DFT results

When YLa3Ge2C in Immm, #71 is calculated with r²SCAN, the principal component of the electric field gradient at the yttrium site is -24.5 ×10²¹ V/m², the η_Q(Y) is 0.03, the principal component of the electric field gradient at the germanium site is -5.76 ×10²¹ V/m², the η_Q(Ge) is 0.42, the magnitude of e²qQ/h at the Ge site is 27.3 MHz and the highest Ge NQR frequency is 4.48 MHz.
When Au4ScSi2 in Cmmm, #65 is calculated with r²SCAN, the Sc 3d contribution to N(E_F) in states per eV per Sc atom is 0.60, the Au 5d contribution to N(E_F) in states per eV per Au atom is 0.079 and the Si 3p contribution to N(E_F) in states per eV per Si atom is 0.22.